Simulation summary

Q: What does PBEsol give for ordered AlSb0.75As0.25 (space group Pm-3m) (remark: doubtful: the cell and its end members may not have kept one structure)?
A: The energy of mixing from AlAs and AlSb in the Fm-3m structure is 45.84 meV/atom.